DFT results

PBE0-D3(BJ) run on gas-phase reaction SnCl3(OMe) → SnCl2(OMe) + Cl finished: Sn-Cl bond length to the leaving ligand in the reactant = 2.300 Å, summed Wiberg-Mayer bond order to the departing ligand = 0.83, compliance-based force constant of the bond that breaks = 239 N/m, net Bader charge on the leaving group in the reactant = -0.54 e, bond snapping energy (electronic, unrelaxed fragments) = 358 kJ/mol
PBE0-D3(BJ) run on gas-phase reaction SnF2Cl2 → SnF2Cl + Cl finished: Sn-Cl bond length to the leaving ligand in the reactant = 2.273 Å, summed Wiberg-Mayer bond order to the departing ligand = 0.90, compliance-based force constant of the bond that breaks = 268 N/m, net Bader charge on the leaving group in the reactant = -0.50 e, bond snapping energy (electronic, unrelaxed fragments) = 353 kJ/mol
PBE0-D3(BJ) run on gas-phase reaction SnCl3(OEt) → SnCl2(OEt) + Cl finished: Sn-Cl bond length to the leaving ligand in the reactant = 2.304 Å, summed Wiberg-Mayer bond order to the departing ligand = 0.82, compliance-based force constant of the bond that breaks = 236 N/m, net Bader charge on the leaving group in the reactant = -0.54 e, bond snapping energy (electronic, unrelaxed fragments) = 362 kJ/mol